Calculated properties

CrCu₇ (#225) by HISS -> density of electronic states g(E) within roughly 0.2 eV on either side of the Fermi level 0.238 states/eV per atom, degree of spin polarisation around E_F -32.87 %, maximum atom-resolved spin moment 4.002 μB
ZrAu₈ (#139) by DFT (PBEsol) -> density of electronic states g(E) within roughly 0.2 eV on either side of the Fermi level 0.532 states/eV per atom
Ca₂AlGaN₂ (#99) by SCAN (remark: doubtful: the k-mesh, or the interpolation on it, may be too coarse) -> density of electronic states g(E) within roughly 0.2 eV on either side of the Fermi level 0.138 states/eV per atom
CrB-type manganese monoboride, (010)-plane biaxial strain: +1.6%, cell clamped out of plane by r2SCAN meta-GGA -> density of electronic states g(E) within roughly 0.2 eV on either side of the Fermi level 0.299 states/eV per atom, average v_F 3.302 10⁵ m/s, degree of spin polarisation around E_F -1.89 %, maximum atom-resolved spin moment 2.238 μB